Simulation summary

At the HSE06 hybrid DFT level, Li2Zn3Ge3P4S4 (#81) shows a theoretical E_gap of 2.47 eV.